Calculated properties

Within PET-MAD-S 1.6 (machine-learned potential), InSSbSn (#160) (remark: without LO-TO splitting) is found to have a highest optical phonon frequency at Γ of 247 cm^-1. Within r²SCAN, zinc replacing cobalt (ZnCo) in Heusler Co2FeGa (doped with 25% zinc) is found to have a DOS within ~0.4 eV of E_F of 0.379 states/eV per atom, a spin polarization near the Fermi level of -17.62 %, a total spin magnetic moment of the cell of 9.826 μ_B and a max. atomic spin moment m_s of 2.920 μ_B. Within HSE, Sc3Te4 (C2/m) (remark: doubtful: it includes the strain energy of another functional's geometry) is found to have a formation enthalpy of -1.45 eV atom⁻¹. Ba2Ga3Si (#187) was studied in SevenNet-l3i5 (machine-learned potential), where its min. optical phonon freq. at Γ (imag. as negative) equals -40.12 cm^-1. Within HSE, the (110) surface plane of CuHf5Rh4 (#123) (6.9 Å thick film) (remark: doubtful: it includes the strain energy of another functional's geometry) is found to have a surface energy γ of 1.56 J/m^2. The (100) surface plane of tantalum monoboride (#63) (9.8 Å thick film) was studied in r²SCAN, where its surface energy γ equals 4.32 J/m^2. ordered Ta0.5Nb0.5C (#129) was studied in GGA-PBEsol, where its formation enthalpy equals -0.66 eV atom⁻¹. Bi2InO4Sc3 (#38) was studied in MACE-MPA-0 (machine-learned potential), where its cell volume per atom equals 18.3 A^3/atom. HfTa3C2As2 (P3m1) was studied in r²SCAN, where its cell volume per atom equals 14.5 A^3/atom. Within r²SCAN, Ga2Y9Zn (#65) is found to have a DOS within ~0.4 eV of E_F of 1.114 states/eV per atom, a Hill shear modulus of 29.17 GPa, a VRH-averaged elastic modulus E of 72.85 GPa, an excess enthalpy over a mechanical mixture of P4/mmm Y3Zn and P4/mmm Y3Ga of -5.194 meV atom⁻¹, a ν_VRH of 0.249 and a longitudinal sound speed in the polycrystalline material of 4.220 km/s. Neutral sulfur on the selenium site (SSe) (site 4 of 4) in Ge2SSe2Sn (#1) (36-atom supercell, elemental reference states) was studied in DFT-LDA (remark: doubtful: it includes the strain energy of another functional's geometry), where its energy of formation equals -0.19 eV. Mg3Y3CuGe2 (P-62m) was studied in DFT-LDA, where its DOS within ~0.4 eV of E_F equals 0.374 states/eV per atom. Nb3W (R-3m) was studied in GGA-PBEsol, where its elastic stiffness c13 equals 195.0 GPa, its elastic stiffness c33 equals 265.9 GPa, its elastic stiffness c44 equals 54.40 GPa, its ν_VRH equals 0.412, its longitudinal sound speed in the polycrystalline material equals 4.860 km/s and its v_t (polycrystal) equals 1.884 km/s. The (100) surface plane of Co4Ga3V (#139) (6.0 Å thick film) was studied in GGA-PBEsol, where its WF equals 4.95 eV. Au4O4Si (#86) was studied in WC (remark: doubtful: it includes the strain energy of another functional's geometry), where its formation enthalpy equals -0.72 eV atom⁻¹. D019 SnTi3 was studied in r²SCAN, where its DOS within ~0.4 eV of E_F equals 1.108 states/eV per atom.